First-principles data

Within HSE06 on r2SCAN geometries, an In atom (bonded to 6 O at 2.11 to 2.25 Å) in InGaZnO₄ (amorphous, low density, 5.53 g/cm³) (defect-free, quenched sample 7) (remark: such values missed their lab check, which had only other elements; a learned potential made the glass) is found to have a ¹¹⁵In quadrupolar coupling constant C_Q of -119 MHz.